Calculated properties

## Cd(C5H3O2N2)(N3) (P21/c, no. 14)
r2SCAN+D4 results
magnetization M: 0.00 μB/atom

## Ca2YAu3 (Cmcm)
r2SCAN+rVV10 results
magnetization M: 0.00 μB/atom

## ZnMo8O10 (I41md)
r2SCAN results
magnetization M: 0.00 μB/atom

## AlCo2Na3O6 (P-3m1, no. 164)
r2SCAN+U results
magnetization M: 0.00 μB/atom

## cubic strontium chloride
r2SCAN results
magnetization M: 0.00 μB/atom

## Al4P6S18 (C2, no. 5)
r2SCAN+rVV10 results
magnetization M: 0.00 μB/atom

## NiGa5 (I4/mcm)
PBEsol results
magnetization M: 0.00 μB/atom

## CdPdSm (P-62m, no. 189)
r2SCAN results
remark: 4f moments left out
magnetization M: 0.00 μB/atom

## ISe4Sn4 (I4/m, no. 87)
r2SCAN+rVV10 results
magnetization M: 0.00 μB/atom

## Cu2Zn (P-3m1, no. 164)
rev-vdW-DF2 results
magnetization M: 0.00 μB/atom

## Zn2TeS (Cm)
HSEsol results
magnetization M: 0.00 μB/atom

## C14 Ru2Sc
r2SCAN results
magnetization M: 0.00 μB/atom

## Sn4P3 (tetratin triphosphide) (R-3m, no. 166)
optB86b-vdW results
magnetization M: 0.00 μB/atom

## ordered Hg0.8Zn0.2Te (R3m, no. 160)
HSE06+D3 results
magnetization M: 0.00 μB/atom

## InLu3S6 (Cmc21, no. 36)
r2SCAN+rVV10 results
magnetization M: 0.00 μB/atom

## FeTiO3 (iron(II) titanate) (P-1, no. 2)
r2SCAN+U results
magnetization M: 0.00 μB/atom